When ZrAgGa2 [P4/mmm] (+1.5% biaxial strain in the (001) plane) is calculated with PET-OMAD-S (machine-learned potential), the volume is 17.3 Å³/atom.
We ran HISS on W3Ta [Immm, No. 71] (+2% (001) biaxial strain, out-of-plane dimension fixed) and found that its calculated band gap is 0.00 eV.
When Zn2BaCs2Se3S [Cm, No. 8] is calculated with PBEsol+D3(BJ) (remark: doubtful), the hole mass (harmonic mean over directions) is 0.727 m_e.
We ran DFT (PBEsol) on ordered Hf0.75Zr0.25N [Pmm2, No. 25] (remark: without LO-TO splitting) and found that its highest zone-center phonon frequency is 657 cm-1.
We ran r2SCAN meta-GGA on Al4NiGe [P4/mmm, No. 123] and found that its volume is 16.7 Å³/atom.
We ran r2SCAN+SOC on HgCa [Cmcm, No. 63] and found that its density of states within about 0.2 eV of the Fermi level is 0.725 states/eV per atom and its mean Fermi velocity is 3.623 10⁵ m/s.
When TaIr [I41/amd] is calculated with DFT (PBEsol), the formation energy is -0.51 eV/atom.
When FeTe5 [C2/m, No. 12] is calculated with DFT (PBEsol), the mean distance from the Fe site to its 6 nearest neighbours is 2.723 Å.
When LuLaLi2Te4 [P2/m, No. 10] is calculated with r2SCAN meta-GGA, the volume is 30.0 Å³/atom.
We ran DFT (PBEsol) on MgCuAgSc [F-43m, No. 216] and found that its density of states within about 0.2 eV of the Fermi level is 0.660 states/eV per atom, its mean Fermi velocity is 5.187 10⁵ m/s, its shear modulus (Hill average) is 34.45 GPa, its Young's modulus (Hill average) is 91.13 GPa, its elastic constant C11 is 111.8 GPa and its elastic constant C12 is 72.65 GPa.
We ran DFT (PBEsol) on RuRh3Al4 [P4/mmm] (remark: without LO-TO splitting) and found that its highest zone-center phonon frequency is 414 cm-1.
When SrAgIn [Imm2] (-1.5% biaxial strain in the (001) plane) is calculated with HSE06 hybrid DFT, the density of states within about 0.2 eV of the Fermi level is 0.468 states/eV per atom, the energy relative to the unstrained cell is 2.881 meV/atom and the mean in-plane stress, positive in tension is -0.987 GPa.